Within r2SCAN, KAlWO5 (C2/c) is found to have a VB1–VB2 splitting of 0.02 eV.
Ag2GeTeO6 (R3) was studied in r2SCAN, where its VB1–VB2 splitting equals 0.00 eV.
Within r2SCAN+rVV10, KAtBr4 (I4/mcm) is found to have a VB1–VB2 splitting of 0.00 eV.
CuInZrSe2S (Cmcm) was studied in r2SCAN, where its VB1–VB2 splitting equals 0.21 eV.